Crystal  Space group  System  Method  Remark  Result
Pb₂Pd₃Se₂  R3̄m, No. 166  r²SCAN geometry  r²SCAN + Boltzmann transport with a constant mean free path  this method missed its lab check; the mean Hall coefficient's sign depends on the scattering that is assumed; the bands' parts of the mean Hall coefficient nearly cancel, so unequal scattering could change even its sign  ordinary Hall effect (OHE) coefficient in a weak a-axis magnetic field at 295 K (negative for electrons) 1.10 ×10⁻¹⁰ m³/C; low-field ordinary Hall coefficient R_H at 295 K for B ∥ c 9.61 ×10⁻¹⁰ m³/C; ordinary R_H at 295 K (low-field limit, directional average, negative if electron-like) 3.94 ×10⁻¹⁰ m³/C
hydroxylated α-Al₂O₃(0001) (15.3 bridging OH/nm²)  -  band of the bend of OH bonded to two Al (the 2nd highest in wavenumber of 3 such; one mode per cell) at the reacting site before the step O-H* + MoOCl4 → O-MoOCl3* + HCl, in-plane cell area of 1.4 nm²  DFT (PBEsol)  not checked against measurements; less sure, as it couples to atoms that were held; rough, from few k-points  integrated IR absorption intensity per cell, summed over both in-plane polarisations 25 km/mol
W (110), bare  -  reaction [C5H4N]* + HfCp2Me2 → Me* + [C5H4N]Hf(C5H5)2Me* (HfCp2Me2 = bis(cyclopentadienyl)dimethylhafnium) at a full inhibitor layer of pyridine (bound by pyridine → C5H4N* + ½ H2; 4.7 per nm²), less one molecule per cell,, 1.48 nm² supercell, gas pressure 10 Pa  transition-state theory on optB88-vdW//r²SCAN+rVV10  not checked against measurements; from a constrained structure, not a true saddle; with estimated vibrations  activation energy of the reaction from the adsorbed state, from the local Arrhenius slope at 250 °C 2.06 eV; log10[k(250 °C)/s⁻¹] for the adsorbed precursor state reacting -9.8; log10(k_−1/s⁻¹) for the reverse step at 250 °C 2.7; lg(r_f / s⁻¹) per site, reverse reaction excluded, T = 250 °C -13.9
TiSi2-type titanium digermanide  -  (100) surface on top, current in-plane and orthogonal to [011], single-crystal, purely diffuse surfaces, axes labelled a shortest, c longest  r²SCAN + a Boltzmann size-effect model  not checked against measurements; its bulk resistivity comes from a calculation that missed its lab check  film resistivity ρ at t = 5 nm, T = 295 K 31.5 μΩ·cm; film resistivity ρ at t = 10 nm, T = 295 K 22.8 μΩ·cm; film resistivity ρ at t = 20 nm, T = 295 K 18.3 μΩ·cm
calcium fluoride  Fm3̄m, No. 225  Cl replacing F  DD-RSH-CAM  -  d_min(Cl–F), q = +4 1.57 Å; off-center distance of the Cl dopant, charge state +4 1.81 Å; d_min(Cl–F), q = +2 1.78 Å; off-center distance of the Cl dopant, charge state +2 0.04 Å; d_min(Cl–Ca), q = 0 2.59 Å; off-center distance of the Cl dopant, charge state 0 0.00 Å
low quartz (silica)  -  Re replacing Si, net magnetization 1 μB (q = +2), 2 μB (q = +1)  DD-r²SCAN  -  transition level ε(1+/2+) measured from the VBM 2.71 eV; transition level ε(1+/2+) measured down from the CBM 7.87 eV
indium gallium zinc oxide  R3m, No. 160  La replacing Ga, 1 × 10²⁰ neutral defects per cm³, ordered configuration, averaged over crystal directions  PBEsol (partly with r²SCAN force constants) + T-matrix and Boltzmann transport  the same calculation in r2SCAN missed its lab check; the real, disordered material conducts heat much less well  phonon thermal conductivity at room temperature with the defect's mass mismatch but unchanged force constants 21.8 W m⁻¹ K⁻¹; LTC at room temperature with the defect modelled solely by changes in interatomic force constants 19.0 W m⁻¹ K⁻¹
gas-phase ion-pair formation e⁻ + TiCp2Me2 → TiCp2Me⁺ + CH3⁻ + e⁻  -  -  r²SCAN-D4//ωB97X-D3(BJ)  not checked against measurements  thermodynamic energy threshold E_thr at 0 K 7.98 eV
dissociation step H₂(a) → 2 H(a) over Ru(0001) with a Cp ligand density of 2.5 nm⁻²  -  in-plane cell area 1.59 nm²  RPBE//rev-vdW-DF2  not checked against measurements; an adsorbed state may be short-lived  reaction energy E_rxn, non-interacting separate adsorbates -0.87 eV
3C-SiC (space group F-43m) with 0.926% of the Si atoms replaced by Te (4.5×10²⁰ cm⁻³)  -  periodically doped with neutral impurities, r2SCAN cell parameters from before doping, excluding SOC  LAK on r²SCAN geometries  the same calculation in HSE06 missed its lab check  ε_F − ε_v 2.461 eV; electron optical effective mass 0.372 m_0; unscreened plasma frequency 1.82 eV
NiCl₂ (101̄4) surface  -  reaction NiI* + Cl* → Ni vacancy + NiClI(g) at a top Ni atom (originally bonded to 5 Cl), surface area of 1.44 nm² per cell  RPBE//r²SCAN+rVV10  not checked against measurements  E_des(etch product) 1.22 eV
a-HfF₄  -  reaction HfBr2* + F* + HBr(g) → HfBr3* + HF(g) at a top Hf atom (originally bonded to 6 F), surface area of 1.39 nm² per cell  ωB97M-V//r²SCAN+rVV10  not checked against measurements; a state may be metastable; one site of one small amorphous model  reaction energy ΔE for taking up the ligand 0.44 eV
β-gallium(III) oxide  -  As replacing O, on O bonded to 3 Ga at 1.87 Å on average, magnetization 1 μB per cell at charge +2 and 0 μB per cell at charge +1, not the lowest-energy form at charge +2  DD-r²SCAN  one charge is never the lowest (negative U); the host also self-traps holes; such values missed their lab check  emission FWHM at 0 K for hole capture in charge state +1 0.48 eV
bilayer α-In₂Se₃ with oppositely polarized layers (tetrahedral sides outward) sliding from AbBcA BaCcB into AbBcA CbAaC registry  -  under +1% biaxial strain, stacking listed bottom to top, anions in uppercase  r²SCAN+rVV10  not checked against measurements; a change to the β form may be easier than sliding  energy barrier to lateral sliding of the layers 23.56 meV per unit cell; sliding energy barrier per unit area 1.644 meV/Å^2
Σ13 (431)[-111] symmetric tilt grain boundary in rock-salt TiN  -  -  r2SCAN meta-GGA  -  largest cavity radius, center to nearest nucleus 2.04 Å
a parallel bilayer of HfSe2 on GaSe in AbbA CaB stacking  -  sites lettered from the bottom, anions in capitals, strained to a common lattice  rev-vdW-DF2  not checked against measurements; sensitive to the choice of valence shells  E_rel vs. AbbA BcA stacking 13.84 meV per unit cell; perpendicular distance between facing atomic planes of neighbouring layers 3.207 Å
gaseous TaF5(PH3)  -  name: pentafluoro(phosphine)tantalum  ωB97X-D3(BJ)  -  θ_max(F–Ta–P) 179 deg
gas-phase reaction TaBr2 → TaBr + Br  -  -  ωB97M(2)//PBE0-D3(BJ)  a ground state's spin is unsure; spin-orbit coupling is treated only roughly  bond dissociation enthalpy at 298 K 468.6 kJ mol⁻¹
diamond cubic Si  Fd-3m  S on Si's site, net spin 1 μB at charge +1 and 0 μB at charge 0  r2SCAN meta-GGA  such energies were too low in their lab check  vertical emission energy for radiative electron capture at charge state +1 0.18 eV; vertical photoionisation energy for electron release from charge state 0 0.21 eV; vertical photoluminescence energy for hole capture at charge 0 0.56 eV; vertical photoionisation energy for hole release from charge state +1 0.60 eV
gaseous Sb(vinyl)3  -  name: trivinylantimony  ωB97X-D3(BJ)  -  zero-point vibrational energy 3.449 eV
gas-phase reaction TiBr4 + H2O → TiBr3(OH) + HBr  -  -  PBE0-D3(BJ)  -  magnitude of the imaginary vibrational frequency at the first-order saddle point 721 1/cm; d_TS(O-H), breaking bond 1.318 Å; d_TS(Ti-Br), breaking bond 2.975 Å; d(Br-H) of the forming bond in the transition state 1.590 Å; d(Ti-O) of the forming bond in the transition state 1.885 Å
near-interface O vacancy in SiO₂/Si(001)  -  0.0 Å into the Si from interface 1, total charge +1, reaction: Si-H-Si → Si-Si + H on a nearby anion  r²SCAN + transition-state theory with a kT/h prefactor  one path at one site in one model; more than one step, with one saddle converged; not checked against measurements  log10 k_f (k_f in s⁻¹, ZPE-corrected) at 125 °C -4.5; log10 k_f (k_f in s⁻¹, ZPE-corrected) at 400 °C 2.8; base-10 logarithm of the reverse rate constant (s⁻¹) including zero-point energy at 125 °C 1.6; base-10 logarithm of the reverse rate constant (s⁻¹) including zero-point energy at 400 °C 6.4
reaction of the F⁻ anion with Sn(OH)₃–OSn(OH)₃ (model compound for SnO₂) that cleaves the Sn–O linkage in water  -  4 additional explicit H₂O, etchant at 1 mol L⁻¹, path starting with binding of the new group at the metal center  PBE0-D3(BJ)/SMD//B3LYP-D4  this method missed its lab check; the metal has fewer neighbors than in many solids, so may react far more easily than its film; the metal may hold too few waters; ωB97M-V's barriers on metals are below measured ones; forms with a further bridge, which can be much lower, were left out  Gibbs free energy barrier at 25 °C (largest rise from the reactants or any preceding minimum) 49.2 kJ mol⁻¹; decadic logarithm of the Eyring–Polanyi rate per bond in s⁻¹ at 25 °C with etchant at 1 mol dm⁻³ 4.2
Si occupying W sites at the coincidence-lattice interface of tetragonal WSi₂(110) against N-terminated TiN(111)  -  single antisite per 0.71 nm², domain-matched 4:9 in surface cells, rotated 0.2°, residual strain of 1.2% and 0.4% in the TiN  RPBE  the same calculation in r2SCAN missed its lab check; an idealized interface, with no sites tried inside the TiN  per-antisite change in the ideal work of separation (Rice–Wang), WSi₂ fracture surface, negative if embrittling -2.15 eV
180° domain wall on (010) in polar orthorhombic (Pca21) Hf₀.₅Zr₀.₅O₂  -  with the tetragonal pattern reversed and the polar layers in register, which is locally Pbca, cations ordered in planes that alternate along a  r²SCAN+rVV10  not checked against measurements  domain wall energy -30.5 mJ/m²; activation energy for concerted one-step motion of the full wall with oxygen crossing the cation plane 208.7 mJ/m²; polarisation change across the domain wall, with oxygen crossing the cation plane 134.2 μC/cm2; expansion across the domain wall -3 pm
CH-covered Rh(211)  -  in-plane cell area 1.07 nm²  RPBE//rev-vdW-DF2  -  mean energy of formation per adsorbate from CH₄(g) and H₂(g) at 0.9 per nm² 1.03 eV; mean energy of formation per adsorbate from CH₄(g) and H₂(g) at 3.7 per nm² 1.01 eV; mean energy of formation per adsorbate from CH₄(g) and H₂(g) at 5.6 per nm² 1.04 eV; mean energy of formation per adsorbate from CH₄(g) and H₂(g) at 7.5 per nm² 1.15 eV; mean energy of formation per adsorbate from CH₄(g) and H₂(g) at 9.4 per nm² 1.30 eV; mean energy of formation per adsorbate from CH₄(g) and H₂(g) at 11.2 per nm² 1.44 eV
Ti(CH₃)Cl_ads → Ti(CH₃)_ads + Cl_ads on silicon-terminated TiSi₂(111) with the C54 structure  -  -  r²SCAN+rVV10//rev-vdW-DF2  the same calculation in rev-vdW-DF2 missed its lab check  activation energy from the adsorbed reactant 0.85 eV
tetragonal perovskite BTO  -  La replacing Ba, chemical potentials referenced to the elemental phases  r²SCAN with HSE06 band edges  the perfect host is probably unstable at 0 K; not checked against measurements  formation energy for E_F in the middle of the band gap -2.62 eV; q minimizing the formation energy E_f(q) at E_F = E_g/2 above the VBM 1 e
zinc oxide  -  missing Zn atom, net magnetization 2 μB (q = 0), 1 μB (q = -1)  HISS + one-dimensional multiphonon theory with HSE06 coupling  from an extrapolated curve; such values missed their lab check badly, and real capture can be far faster  electron capture cross section by direct multiphonon emission at room temperature for the defect in charge state 0 7.6e-20 cm²
a-Ta₂O₅ with an OH site density of 4.7 sites/nm²  -  reaction [C5H13O2Si]* + Ru(tmm)(CO)3 → [C5H13O2Si]Ru(tmm)(CO)2* + CO (Ru(tmm)(CO)3 = tricarbonyl(trimethylenemethane)ruthenium) at a full inhibitor layer of trimethoxy(propyl)silane (bound by Si(nPr)(OMe)3 + H* → SiC5H13O2* + CH4O; 1.6 per nm²), 1.27 nm² supercell, gas pressure 10 Pa  transition-state theory on ωB97M-V//r²SCAN+rVV10  not checked against measurements; an unconfirmed saddle; one patch of a glass that a learned potential made; the slab has a lower form; with estimated vibrations  log10[k(250 °C)/s⁻¹] for the adsorbed precursor state reacting -3.2
added fluorine atom in amorphous WN  -  in one cell, at the highest saddle of the easiest endless path, with nearby atoms W 1.99, W 2.13, W 2.14, N 2.26, N 2.27 Å away, without zero-point energy  PBEsol on rescaled r²SCAN geometries  not checked against measurements; a cell of the glass isn't fully settled; for H in metallic glasses such barriers are mostly above the measured ones; a learned potential made the glass  permeation activation energy (per atom, referenced to gas-phase F₂) -0.03 eV; activation energy of the diffusion coefficient 2.49 eV
gaseous AsH2(CF3)  -  -  PBE0-D3(BJ)  -  electric dipole moment 1.89 D; HOMO eigenvalue -8.45 eV; theoretical frontier orbital energy gap 7.85 eV; E_ZPVE 78.4 kJ mol⁻¹; S⦵(298 K) 326 J/(mol K); wavenumber of the strongest IR-active mode in the harmonic approximation 1156 1/cm